First-principles data

* ordered Cd0.25Zn0.75Se (P-4m2), biaxially strained by -1.5% in the (110) plane: r²SCAN (remark: without LO-TO splitting) ω_max(Γ) 232 cm^-1
* WSiC2 (Pmc2_1), using the TiSiC2 cell parameters: HSE06 DOS within ~0.2 eV of EF 0.247 states/eV per atom
* ZrTiTe4 (C2/m), -1.2% uniaxial strain along [100]: rVV10 cell volume per atom 30 Å^3/atom
* BaGa2O4 (P6322), on the lattice of BaAl2O4: HSE06+BSE refractive index at λ = 589 nm from the Bethe–Salpeter equation 1.873